{"formula": "dissociation of adsorbed Si2H6 into 2 adsorbed SiH3 on Ru(0001) at a Cl precoverage of 5.9 nm⁻²", "case": "1.02 nm² surface supercell", "xc": "rev-vdW-DF2", "remark": "the barrier may be too low, as DFT didn't follow the whole path", "TS bond distance of the cleaving Si–Si bond [Å]": 3.50, "TS imaginary mode frequency with a frozen slab (absolute value) [cm^-1]": 66, "net charge on the adsorbate at the saddle point (Bader partitioning) [e]": 0.45, "zero-point energy correction to the forward activation energy [eV]": 0.00}
{"formula": "the reaction Si2H6* → 2 SiH3* on Co/Si-terminated CoSi(100) precovered with 1.9 (EtCp) per nm²", "case": "1.56 nm² cell", "xc": "rev-vdW-DF2", "remark": "the barrier may be too high, as the path starts above the reactants' lowest state; a lower path, on which other bonds change too, may exist", "TS bond distance of the cleaving Si–Si bond [Å]": 3.33, "TS imaginary mode frequency with a frozen slab (absolute value) [cm^-1]": 202, "net charge on the adsorbate at the saddle point (Bader partitioning) [e]": 0.03, "zero-point energy correction to the forward activation energy [eV]": 0.01}